DFT results

According to r2SCAN+rVV10, C₆H₉N₃O₅ in No. 2 has an energy of formation of -0.57 eV per atom.